DFT results

TaCo₅ (Cmmm); r²SCAN+rVV10; net magnetization: 1.07 μ_B/atom